Calculated properties

Calculations on alpha-tin(II) oxide with PBEsol+D3(BJ) (remark: doubtful: it includes the strain energy of another functional's geometry) yield a ΔE (vs. Cmc21 phase) of -126.7 meV atom⁻¹.